Formula & Functional & Remark & Energy at the top of the pass-through barrier, relative to the atom far from the sheet [eV] \\
\hline
single Re atom on unsupported 1H-phase TaS₂ monolayer with one Ta atom removed & rev-vdW-DF2 & the same calculation in r2SCAN+rVV10 missed its lab check; the top is a crossing of two electronic states; a second code binds it more weakly & -6.71 \\
Ta (single atom) / free-standing pristine 1L GaS & HSE06+rVV10 on r2SCAN+rVV10 geometries & the same calculation in r2SCAN+rVV10 missed its lab check & -2.62 \\